DFT results

[PBEsol on HSE06 geometries] wurtzite GaN in P63mc, interstitial N, charge +1, spin 1, about Cs symmetry, nucleus: Ga with 4 N at 1.90 to 1.96 Å, 1.96 Å from the atom with the most spin, mean of 3 alike (remark: the isotropic part lacks core polarization): Fermi contact term for ⁶⁹Ga = 61.3 MHz, anisotropic part (A∥ − a_iso)/2 of the ⁶⁹Ga hyperfine interaction = 11.6 MHz
[PBEsol on HSE06 geometries] β-gallium(III) oxide, O_i center, charge +1, spin 1/2, about C1 symmetry, nucleus: Ga with 4 O at 1.79 to 2.05 Å, 2.39 Å from the atom with the most spin (remark: the isotropic part lacks core polarization): Fermi contact term for ⁶⁹Ga = -5.93 MHz, anisotropic part (A∥ − a_iso)/2 of the ⁶⁹Ga hyperfine interaction = 1.27 MHz
[PBEsol on HSE06 geometries] InGaZnO4 (IGZO) in No. 10, Zn_In center, Ga and Zn ordered in rows, charge 0, spin 1/2, on the In site with 6 O at a mean 2.19 Å, about C2h symmetry, nucleus: Ga with 5 O at 1.87 to 2.17 Å, 3.89 Å from the atom with the most spin, mean of 2 alike (remark: the isotropic part lacks core polarization): Fermi contact term for ⁶⁹Ga = -6.16 MHz, anisotropic part (A∥ − a_iso)/2 of the ⁶⁹Ga hyperfine interaction = -0.09 MHz